Computed values

According to Boltzmann equation in the hybrid HSE06, GaSiO3 (P-31m) (temperature: 600) has an average κL at 600 K (HSE06, BTE) of 17.47 W/m-K, a lattice thermal conductivity along the least conductive direction at 600 K (BTE, HSE06) of 12.48 W/m-K, a HSE06 Boltzmann-transport lattice thermal conductivity anisotropy (highest/lowest direction) at 600 K of 1.60, an average phonon linewidth-to-frequency ratio at 600 K from the Boltzmann transport equation with HSE06 of 1.74 % and an off-diagonal share of the lattice thermal conductivity at 600 K in an HSE06 BTE calculation of 3.50 %.